Computed values

Q: What does r2SCAN+rVV10 give for a free-standing (100) film of 6 cation layers cut from polar orthorhombic (Pca21) HfO2 (polar axis c, with 2 NH3 taken up on each face per 25 Å² cell) (remark: not checked against measurements; it may have no barrier to the lower form; only metastable)?
A: The polar displacement at the film centre normalised to bulk, projected on the bulk polarisation direction is 97 %, the in-plane cation–anion polar displacement magnitude δ∥ at the film center is 0.278 Å and the out-of-plane cation–anion polar displacement magnitude δ⊥ at the film center is 0.000 Å.

Q: What does r2SCAN+rVV10 give for an unsupported 8-cation-layer (101) slab cleaved from ferroelectric o-ZrO2 (Pca21) (biaxially strained by +1.5%, bare surfaces, polar axis [001]) (remark: not checked against measurements; it may have no barrier to the lower form; only metastable)?
A: The polar displacement at the film centre normalised to bulk, projected on the bulk polarisation direction is 43 %, the in-plane cation–anion polar displacement magnitude δ∥ at the film center is 0.122 Å and the u_cation − u_anion at the slab center, projected on the normal pointing to the positive face is 0.048 Å.

Q: What does r2SCAN+rVV10 give for an unsupported 10-cation-layer (101) slab cleaved from ferroelectric o-Hf0.5Zr0.5O2 (Pca21) (spontaneous polarization along c, Hf/Zr/Hf/Zr plane sequence, bare slab) (remark: not checked against measurements)?
A: The polar displacement at the film centre normalised to bulk, projected on the bulk polarisation direction is 56 %, the in-plane cation–anion polar displacement magnitude δ∥ at the film center is 0.169 Å and the u_cation − u_anion at the slab center, projected on the normal pointing to the positive face is 0.057 Å.